[DFT-LDA] Cl₂F₆I₃Sb (P1̄): calculated band gap = 1.39 eV
[HSE06 hybrid DFT] GeSc₂Se₂Te₂ (Imm2): calculated band gap = 0.87 eV